First-principles data

## α-cristobalite SiO2(101) with 4.9 single silanols per nm², band of the antisymmetric Hf-O stretch of OH bonded to Hf (one mode per cell) at the reacting site before the step Hf-O-H* + Hf(NMe2)4 → Hf-O-Hf(NMe2)3* + HNMe2 (earlier: HfCl4 binds at O-H and loses Cl as HCl, then H2O replaces the grafted group's Cl with OH, releasing HCl (three times)), 1.6 nm² cell
DFT (PBEsol) results
mean length of the bonds involved in the stretch: 2.040 Å